Task: estimate the r2SCAN result for an O atom (bonded to 1 In and 3 Zn; 2.56 Å from the defect) at interstitial H (charge -1; as H on metal; nearest metals Zn at 1.8 Å, Ga at 1.8 Å, In at 2.1 Å, In at 2.7 Å and Zn at 3.1 Å) in amorphous form of InGaZnO4 (remark: not checked against measurements; a learned potential made the glass; usually not the lowest form at this charge; without the cell's charged background, about 0.2 eV higher per unit of positive charge; with the core hole its sign may differ).
Answer: O 1s XPS binding energy shift (initial-state approximation) referenced to the mean of all O sites in the defect-free film -0.68 eV and initial-state oxygen 1s core-electron binding energy minus that of the same atom without the defect -0.03 eV